[HSE06 hybrid DFT] N substituting for Si close to the interface of SiO₂ with the polar 4H-SiC surfaces, 0.6 Å into the 4H-SiC from interface 2, the C face, (000-1), of 4H-SiC against SiO2, at a site bonded to 4 C (remark: one site in one model; one charge is only metastable; includes a wider rearrangement of the stack; its depth differs with its charge; this method missed its lab check; includes rebonding): ε_vert(+2 → +1) − E_VBM of 4H-SiC = 1.15 eV, E_relax after vertical transition (+2 → +1) = 1.89 eV, mass-weighted distortion ΔQ (+2/+1) = 16.3 amu^½ Å
[HSE06 hybrid DFT] near-interfacial C_i defect in the Al₂O₃-on-4H-SiC(0001) structure, 2.8 Å into the amorphous Al2O3 from interface 1, the Si face, (0001), of 4H-SiC against Al2O3, bonded to 1 Al + 2 O at charge +2, bonded to 2 Al + 1 H + 1 O at charge -2 (remark: one site in one model; a metastable level; its rebonding leaves an atom further out short of a bond; the defect moves or rebonds away from this site; this method missed its lab check; includes rebonding): ε_vert(+1 → 0) − E_VBM of 4H-SiC = 3.32 eV, E_relax after vertical transition (+1 → 0) = 2.37 eV, mass-weighted distortion ΔQ (+1/0) = 9.5 amu^½ Å